Simulation summary

* CaPt3Al2 (P6/mmm): MACE-MPA-0 (machine-learned potential) shear modulus (VRH average) 62.47 GPa, VRH-averaged elastic modulus E 160.5 GPa, second-order elastic constant C11 201.5 GPa, second-order elastic constant C12 68.22 GPa, second-order elastic constant C13 86.00 GPa, second-order elastic constant C33 244.7 GPa
* Ti3Os (Immm): PET-OMat-S (machine-learned potential) cell volume per atom 15.9 A^3/atom
* Cs2PbBrI3 (Immm): r²SCAN minimum optical phonon frequency ω_min at the Γ point (imaginary modes negative) 13.60 cm⁻¹, average high-frequency dielectric constant 3.741, zero-frequency electronic refractive index (directional average) 1.934
* Au2MgZnAs2 (P-4m2): PET-OMat-S (machine-learned potential) (remark: doubtful: it relaxed to a cell whose proportions differ from the given one's by over 8%; without LO-TO splitting) ω_max(Γ) 204 cm⁻¹
* KGaSe2 (I4/mcm): r²SCAN (remark: without LO-TO splitting) ω_max(Γ) 276 cm⁻¹
* La2Ag2SiZn (P3m1): r²SCAN theoretical density 6.735 g/cm³, mean NN distance 2.811 Å, unit cell dimension a 4.501 Å, lattice constant c 8.248 Å, ⟨d_NN⟩ (Zn site, 3-fold coordination) 2.600 Å
* Mg4S2SeTe (Pm): PBEsol+D3(BJ) average electron effective mass 0.22 m_e
* MgBe3S2Te2 (R3m): r²SCAN hole eff. mass (directional harmonic avg.) 0.421 m_e